compound; symmetry; functional; minimum first-shell distance around K [Å]; d_max from K to its first coordination shell [Å]
KRbH4N2; No. 6; DFT (LDA); 2.758; 3.014